DFT results

rev-vdW-DF2//r2SCAN+rVV10 gives the reaction C6H11O* + H2 → C6H12O + H* at a full inhibitor layer of 3-hexyne (bound by hexyne + H* → C6H11*; 2.7 per nm²) on non-crystalline TiO2 with 4.1 surface OH groups per square nanometer (1.46 nm² of surface per supercell) (remark: r2SCAN+rVV10 missed its lab check on layers' densities and losses; one patch of a glass that a learned potential made) an activation barrier (from the adsorbed state) of 1.58 eV, a transition-state energy (relative to the separated reactants) of 1.51 eV, a reaction energy (from the separated reactants to the adsorbed products) of 1.26 eV, a reaction energy (from the separated reactants to the separated products) of 2.06 eV and a desorption energy of the gaseous product of 0.79 eV.
RPBE//r2SCAN+rVV10 gives the reaction C2H4(g) → C2H4* (addition to dangling bonds; one C atom bonds to each site) at the two atoms of one dimer (bare Ge and bare Ge) on otherwise Cl-terminated Si(001)-(2×1) (slab model with a 2.36 nm² lateral cell) (remark: r2SCAN+rVV10 missed its lab check on barriers) an activation barrier (from the adsorbed state) of 0.20 eV, a transition-state energy (relative to the separated reactants) of 0.00 eV and a reverse barrier of 0.86 eV.
RPBE//r2SCAN+rVV10 predicts that the reaction Sn (adatom) + Ga (top layer) → Sn (top layer) + Ga (adatom) (an adatom's exchange into the top layer) on bare GaAs(110) (slab model with a 1.35 nm² lateral cell) (remark: not checked against measurements) has an activation barrier of 0.95 eV and a reverse barrier of 1.12 eV.
HSE06-D3(BJ)//r2SCAN+rVV10 gives the etch step (*Ge)2(*GeCl)GeCl → the surface without it + GeCl2(g) (GeCl2 leaving, with its neighbour's Cl; once the site has reacted with 1 Cl2) on bare Ge(100), with buckled dimers (p(2×2)) (1.28 nm² cell) (remark: r2SCAN+rVV10 missed its lab check on barriers; a higher saddle may lie on the way; for the first to leave a perfect terrace; it's only for a move to another site; other bonds change too; the saddle covers only part of the step; the saddle may be that of another motion) an activation barrier of 2.58 eV, a reverse barrier (from an intermediate) of 0.70 eV and an overall barrier (largest rise from any state to a later one, desorption included) of 4.03 eV.